Simulation summary

rhombohedral YVNi$_{2}$Sn$_{2}$ [No. 160] | GW (G₀W₀@PBE) | calculated band gap: 0.60 eV
MgSiO$_{3}$ post-perovskite, pressure: 4.5 GPa | PBEsol | reflectance at 589 nm: 9.030 % | refractive index at 589 nm: 1.859 | extinction coefficient at 589 nm: 0.000 | refractive index at 193 nm: 2.093 | extinction coefficient at 193 nm: 0.145; vs measured: MgSiO3 (enstatite (orthorhombic)) at ambient pressure: refractive index 1.65 (at 589 nm, single value)
C2H5O3Re [P21/c], at 6 GPa | SG4 | calculated band gap: 3.34 eV
Ni5Al3 [P3m1], spins ferromagnetic | optPBE-vdW | volume: 12.5 Å³ per atom